bare Ru(0001) slab, full inhibitor layer of methoxytrimethylsilane (bound by SiMe3(OMe) → SiC4H11O* + ½ H2), lateral cell area 1.57 nm², 2.5 molecules per square nanometre | r2SCAN+rVV10 (remark: a molecule has in effect broken) | mean Si-Ru bond length to the surface 2.36 Å | mean C-Ru bond length to the surface 2.16 Å | mean O-Ru bond length to the surface 2.26 Å | average Bader charge on each molecule's largest adsorbed fragment -0.40 e | supercell dipole moment change from the uninhibited surface, positive when the positive end points to the vacuum 1.70 e Å